[r²SCAN] MoFeSi (Pnma), (210) surface: work function φ = 4.77 eV
[r²SCAN] CaPtAl(101) surface (Pnma, no. 62): work function φ = 2.83 eV
[LDA] CuAgAu₂(102) surface (P4/mmm, no. 123): work function φ = 5.29 eV
[r²SCAN] Hf₄NbN₄(001) surface (I4/m, no. 87): work function φ = 2.87 eV
[r²SCAN] Ir₃Ge(103) surface (I4/mcm, no. 140): work function φ = 4.99 eV
[r²SCAN] LaNi₃Ge₂(0001) surface (P6₃/mmc, no. 194), no spin: work function φ = 1.99 eV
[r²SCAN] NdNiAl (P-62m), (10-10) surface, no spin: work function φ = 2.65 eV
[r²SCAN] TiSnS₂(011̄8) surface (R3̄m, no. 166): work function φ = 4.58 eV